Computed values

We ran rev-vdW-DF2 on the band of the Si-O stretch of O bonded to Hf and Si (the higher in wavenumber of 2 such; one mode per cell) at the reacting site after the step (O)2Hf(NEtMe)2* + H2O → (O)2Hf(NEtMe)(OH)* + HNEtMe (earlier: Hf(NEtMe)4 binds at O-H and loses NEtMe as HNEtMe, then the grafted group loses NEtMe as HNEtMe to another O-H) on amorphous SiO₂ with 4.1 OH/nm² (1.5 nm² cell) (remark: not checked against measurements; one small patch, and a learned potential made the glass; the product may have lower forms) and found that its infrared intensity (per cell, field normal to the surface) is 160 km/mol.

When the band of the Si-B stretch of BH2 bonded to Si (one mode per cell) at the reacting site after the step BH3(g) → BH2* + H* (at the two atoms of one dimer (bare Si and bare Si)) on clean Si(001)-2×1 (2.4 nm² cell) is calculated with rev-vdW-DF2 (remark: not checked against measurements; the product may have lower forms), the infrared intensity (per cell, field normal to the surface) is 1.0 km/mol.